Calculated properties

optB88-vdW//rev-vdW-DF2 predicts that atomic I adsorbed on Ru/Si-terminated CsCl-type RuSi(110) precovered with 5.1 I per nm² (slab area 0.97 × 10⁻¹⁴ cm² per cell) (remark: the same calculation in rev-vdW-DF2 missed its lab check on clean surfaces) has an adsorption energy (negative if bound) of -2.01 eV and a change in adsorption energy from the clean surface (positive if weaker) of 0.66 eV. LAK on r2SCAN geometries predicts that an O atom (bonded to 1 Ga and 3 Zn; 3.98 Å from the defect) at interstitial H (charge -1; as a hydroxyl; nearest metals Ga at 2.4 Å, Ga at 2.6 Å, Ga at 2.6 Å, Zn at 2.7 Å and Zn at 2.8 Å) in amorphous In-Ga-Zn oxide (In:Ga:Zn = 1:1:4) (remark: such values missed their lab check; a learned potential made the glass; it may ionize in a larger cell; metals trap two of the electrons, and in HSE06 such forms are almost never as stable as charge +1; includes a lasting rearrangement of the glass) has a quadrupole coupling C_Q of ¹⁷O of 2.24 MHz. HSE06 on r2SCAN geometries gives a Ga atom (with a share of the trapped electrons; neighbours O at 1.91, 1.94, 1.96 and 2.05 Å; nearest metal Zn at 2.59 Å; 1.55 Å from the defect) at an O vacancy (charge 0; the missing O was bonded to 2 Ga and 1 Zn; nearest metals Zn at 1.5 Å, Ga at 1.6 Å, Ga at 1.8 Å, Ga at 3.1 Å and Ga at 3.3 Å) in non-crystalline Ga-Zn oxide of metal composition Ga:Zn = 2:1 (remark: such values missed their lab check; a learned potential made the glass; the sign means little, as η is near 1) a quadrupole coupling C_Q of ⁷¹Ga of -11.4 MHz and a field-gradient asymmetry η of 0.91. ωB97M-V//r2SCAN+rVV10 predicts that the reaction O-H* + SiPh(OMe)3 → O-SiPh(OMe)2* + MeOH (first ligand exchange) on hydroxylated monoclinic HfO<sub>2</sub>(-111) surface with terminal and bridging OH densities of 2.3 and 2.3 nm⁻², respectively (slab model with a 1.31 nm² lateral cell) (remark: r2SCAN+rVV10 missed its lab check on barriers; a higher saddle may lie on the way; the saddle covers only a later part of the step; the saddle covers only part of the step) has a reverse barrier (from the adsorbed products) of 1.64 eV. RPBE ΔSCF on r2SCAN+rVV10 geometries gives a C atom (bonded to H and 2 C, and to 2 W of the surface; C-C 1.44 to 1.46 Å, C-surface W 2.54 to 2.62 Å) of intact adsorbed benzotriazole on clean (110) surface of tungsten (adsorbate coverage of 0.88 per nm²) (remark: its lab check passed, but had no case like this) a core-level C 1s binding energy (from the Fermi level, calibrated to one measured line) of 284.58 eV. RPBE//rev-vdW-DF2 gives the reaction Ru(Me-amd)2(CO)2* → Ru(CH3NC(CH3)NCH2)(Me-amd)(CO)2* + H* on Al-terminated RuAl(100) precovered with 1.9 CH3CH(CH2)CH3 per nm² (1.61 nm² cell, Me-amd: N,N'-dimethylacetamidinate) (remark: any barrier to entering the layer is left out) an energy of the transition state relative to the gas-phase reactant of 1.57 eV. rev-vdW-DF2 gives the surface step CHCCCHCHO* + O* → CHCCCHCO* + OH* on the (100) face of iridium (remark: not checked against measurements) a reaction energy (each species adsorbed separately) of -0.33 eV. optB86b-vdW on r2SCAN geometries gives sodium on the titanium site (Na<sub>Ti</sub>) in CNTi<sub>2</sub> (space group I4<sub>1</sub>/amd) (ordered phase of the alloy) (remark: not checked against measurements) a solution energy (against bulk Na and bulk Ti) of 4.95 eV. PBEsol on HSE06 geometries gives nickel on the lanthanum site (Ni<sub>La</sub>) in A-type lanthanum oxide (charge +1, spin 2, about Cs symmetry, nucleus: O with 1 Ni at 1.87 Å and 3 La at 2.52 to 2.62 Å, 1.87 Å from the atom with the most spin) (remark: a lower, rearranged state exists) an isotropic ¹⁷O hyperfine coupling a of -8.63 MHz, an axial ¹⁷O hyperfine coupling b (A∥ = a + 2b) of 2.95 MHz, a quadrupole coupling eQVzz/h of ¹⁷O of -3.36 MHz and a net spin on the atom (in its Voronoi cell) of 0.325 electrons. ωB97X-D3(BJ) predicts that gaseous TiCl4(py) (name: tetrachloro(pyridine)titanium) has a Hirshfeld charge on the Ti atom of 0.38 e, a Hirshfeld charge on each Cl atom of -0.16 e and a Hirshfeld charge on the pyridine ligand of 0.24 e. r²SCAN gives the carbon–sulfur complex (C<sub>As</sub>–S<sub>As</sub>) in cubic gallium arsenide (charge 0, Cs symmetry, local vibrational mode: the 3rd highest of 3, mainly a stretch of Ga-C) an isotope shift of the harmonic wavenumber (¹³C in place of ¹²C at the defect's C) of -19.8 cm-1. r2SCAN+rVV10 gives the reaction Ge-H* + MgCp2 → Ge-Mg(C5H5)* + CpH (ligand exchange on a hydrogen-ended surface) on H-passivated Ge(100)-(2×1), each dimer atom bonded to one H (slab model with a 1.28 nm² lateral cell) a H-C distance at the transition state (a bond that the reaction forms) of 1.44 Å, a Mg-Ge distance at the transition state (a bond that the reaction forms) of 2.98 Å, a Ge-H distance at the transition state (a bond that the reaction breaks) of 1.83 Å, a Mg-C distance at the transition state (a bond that the reaction breaks, shortest of 5) of 2.38 Å, a Mg-C distance at the transition state (a bond that the reaction breaks, longest of 5) of 2.70 Å and a lower bound on the transition state's imaginary frequency of 760 cm-1. PBEsol ΔSCF on r2SCAN+rVV10 geometries gives a surface Co atom (bonded to 9 Co, and to N of the adsorbate; 0.2 Å above the adsorbate-free surface's top heavy atom) beside intact adsorbed N2 on bare Co(0001) (coverage 1.19 per nm²) (remark: its calibration, in a metal, may not carry over; about the mean of a spin-split line) a core-level Co 2p3/2 binding energy (from the Fermi level, calibrated to one measured line) of 778.37 eV. LAK on r2SCAN geometries gives an O atom (bonded to 3 Ga; 2.00 Å from the defect) at an O vacancy holding one H (charge -1; as H on metal; the missing O was bonded to 3 Ga; nearest metals Ga at 1.5 Å, Ga at 2.1 Å, Ga at 2.4 Å, Ga at 3.7 Å and Ga at 3.8 Å) in amorphous multicomponent oxide with In, Ga and Zn cations in a mole ratio of 1:4:1 (remark: such values missed their lab check; a learned potential made the glass; metals trap two of the electrons, and in HSE06 such forms are almost never as stable as charge +1) a quadrupole coupling C_Q of ¹⁷O of 5.48 MHz. r²SCAN gives Ar diffusion in bulk fcc Rh (remark: this method missed its lab check) an activation energy including any defect formation of 2.72 eV. r²SCAN predicts that an In atom (with a share of the trapped electrons; neighbours O at 2.19, 2.20, 2.21, 2.26 and 2.28 Å; nearest metal Zn at 2.82 Å; 6.67 Å from the defect) at interstitial H (charge -1; as a hydroxyl; nearest metals Zn at 2.7 Å, In at 2.7 Å, Zn at 2.8 Å, Zn at 3.1 Å and Zn at 3.1 Å) in non-crystalline In-Zn oxide of metal composition In:Zn = 1:2 (remark: such values missed their lab check, which had only other elements; a learned potential made the glass; it may ionize in a larger cell; metals trap two of the electrons, and in HSE06 such forms are almost never as stable as charge +1; includes a lasting rearrangement of the glass) has a quadrupole coupling C_Q of ¹¹⁵In of -119 MHz and a field-gradient asymmetry η of 0.61. DD-r2SCAN gives Zr on Si's site next to a vacancy of O in α-quartz SiO2 (space group P3221) (net spin 0 μB at charge +2 and 1 μB at charge +1, in a metastable form at charge +1) (remark: it has rearranged away from the named sites; one charge is never the lowest (negative U); an unsure charge correction; such values missed their lab check) a relaxation energy (charge +2, from the geometry of charge +1) of 1.38 eV and a relaxation energy (charge +1, from the geometry of charge +2) of 2.05 eV. HSE06 predicts that phosphorus on the aluminum site (P<sub>Al</sub>) in Al<sub>3</sub>As<sub>4</sub>In (space group P-43m) (ordered structure, atoms exchanged with the bulk elements) (remark: not checked against measurements) has a formation energy with Fermi level at valence band top (charge -2) of 7.10 eV. r²SCAN predicts that Sc at the (310)[001] Σ5 STGB of bcc Mo (substitutional at Mo site, 6.37 solute atoms/nm²) has a shortest Sc-Mo distance of 2.81 Å, a shortest Sc-Sc distance of 3.15 Å, a Bader charge of the Sc solute of 1.37 e and an expansion normal to the boundary, relative to the clean one of 0.24 Å. RPBE on r2SCAN geometries gives one impact of a neutral 25 eV Ar atom on Si(111):H (one H per top Si atom) after exchange of 5.2 H per nm² for F (normal incidence, impact parameter 1.28 Å to F (1.6 Å above the top) and 1.25 Å to Si (0.1 Å below the top), slab at 0 K, at the instant of peak force on the projectile) (remark: not checked against measurements; one trajectory, not a mean) a potential energy (relative to the slab at rest and the projectile far away) of 5.04 eV. r2SCAN+rVV10 gives a single Zn adatom on Cu(110) a distance to the nearest Cu atom (at its lowest site) of 2.39 Å, a height above the clean surface's outermost atom (at its lowest site) of 1.17 Å, a Bader charge (at its lowest site) of 0.15 e and a magnitude of its Hirshfeld spin moment (at its lowest site) of 0.00 μB. PBE0-D3(BJ)//ωB97X-D3(BJ) gives the silyl-transfer reaction InF<sub>3</sub> + SiH<sub>2</sub>Cl<sub>2</sub> → In(SiHCl<sub>2</sub>)F<sub>2</sub> + HF in the gas phase (remark: not checked against measurements) an activation enthalpy at 298 K (from separated reactants, singlet path) of 71.3 kJ/mol. ωB97M-V/SMD//B3LYP-D4 predicts that TS2 for aqueous Ga–P hydrolysis of Ga(OH)<sub>2</sub>(H<sub>2</sub>O)-PH<sub>2</sub> (GaP cluster model) by H2O (6 further explicit waters, in pure water, hydrolysis; at this point: Ga-P breaks) has a Ga-P Wiberg bond order (bond to the leaving group) of 0.26 and an intrinsic atomic orbital charge on the leaving P of 0.15 e. r2SCAN ΔSCF gives C on O's site next to Hf on Al's site in alpha-Al2O3 (space group R-3c) (charge +1, atom: Hf with 5 O at 1.97 to 2.20 Å and 1 C at 2.17 Å, part of the defect) (remark: such values missed their lab check, which had only other elements; the frozen core may make Hf's shifts 10 to 20% too large) a core-level Hf 4f binding-energy shift (relative to Hf on Al's site at charge +1) of -0.90 eV, an initial-state part of the Hf 4f shift (relative to Hf on Al's site at charge +1) of -0.64 eV and a final-state (screening) part of the Hf 4f shift (relative to Hf on Al's site at charge +1) of -0.26 eV. HSE06 on r2SCAN geometries predicts that an O atom (bonded to 4 Zn; 3.00 Å from the defect) at interstitial H (charge -1; as H on metal; nearest metals Zn at 1.7 Å, Zn at 1.8 Å, Zn at 2.8 Å, Zn at 3.3 Å and Zn at 3.4 Å) in amorphous Ga-Zn oxide (Ga:Zn = 1:5) (remark: such values missed their lab check; a learned potential made the glass; usually not the lowest form at this charge) has a quadrupole coupling C_Q of ¹⁷O of 2.62 MHz. PBEsol predicts that a step kink (step edge ∥ [011]) on the (100) surface of Al (aluminum) (space group Fm-3m) (for the aluminum atom having 9 neighbors in a 3.41 Å radius, on the unreconstructed high-index (29 -5 3) face with one kink every 11.4 Å and 10.3 Å wide terraces) has an outward displacement from the bulk site (normal to the vicinal surface) of 0.11 Å and a mean change in its bond lengths from the bulk of 1.1 %. RPBE//r2SCAN+rVV10 predicts that the reaction O(surface) + H2S(g) → S(surface) + H2O(g) on anatase TiO<sub>2</sub>(001), initially bare, in which S has replaced 3.1 O nm⁻² (periodic surface cell, 1.28 nm² in area) (remark: not checked against measurements; the starting surface has a lower form) has a mean reaction energy (from 1.6 per nm² up to this coverage) of -0.17 eV. HSE06-D3(BJ)//r2SCAN+rVV10 predicts that the etch step *YF3 + HF(g) → *YF3-F + H (on 1 O), where F is shared with Y (HF splitting its H-F bond) on fluorinated bixbyite Y<sub>2</sub>O<sub>3</sub>(111) at 9.3 F/nm² (simulation box with 1.94 nm² in-plane area) (remark: not checked against measurements; the surface has many forms, and lower ones may exist) has an adsorption energy before reaction (negative if bound) of -0.79 eV and a reaction energy (from the separated reactants to the product) of 0.08 eV. HSE06 on r2SCAN geometries predicts that an O atom (bonded to 2 In and 1 Ga; 2.76 Å from the defect) at an O vacancy holding two H (charge +2; as one H on metal and a hydroxyl; the missing O was bonded to 4 In; nearest metals In at 2.1 Å, In at 2.3 Å, In at 2.5 Å, In at 2.6 Å and Ga at 3.3 Å) in amorphous multicomponent oxide with In, Ga and Zn cations in a mole ratio of 4:1:1 (remark: such values missed their lab check; a learned potential made the glass) has a quadrupole coupling C_Q of ¹⁷O of 5.96 MHz. rev-vdW-DF2 predicts that WSSe bilayer on the AbA BcB-to-AbA CaC sliding path, upper layer Se-W-S and lower layer S-W-Se (bottom to top) (4 GPa out-of-plane compression, bottom-to-top site notation, anions capitalized) (remark: not checked against measurements; sensitive to the choice of valence shells) has a sliding barrier of 37.91 meV per unit cell, a sliding barrier per area of 4.187 meV/Å² and a peak interlayer shear stress of 1127 MPa. RPBE on r2SCAN geometries predicts that beryllium on the silicon site (Be<sub>Si</sub>) in ZrSi<sub>2</sub> (zirconium disilicide) (space group Cmcm) (most stable of the symmetry-inequivalent sites, chemical-potential limits from the pure elements or the onset of spontaneous vacancies, other compounds neglected) (remark: not checked against measurements) has a solution energy (Zr-rich, Be from bulk Be) of -0.83 eV and a solution energy (Si-rich, Be from bulk Be) of 0.00 eV. r2SCAN+rVV10//rev-vdW-DF2 predicts that SiH3 adsorbed on Ni-terminated δ-Ni2Si(100) (axes b < a < c) precovered with 5.7 Cl per nm² (1.05 nm² cell) (remark: the same calculation in rev-vdW-DF2 missed its lab check on clean surfaces) has a formation energy (against SiH4(g) and H2(g)) of -1.55 eV and a change in adsorption energy from the clean surface (positive if weaker) of 0.64 eV.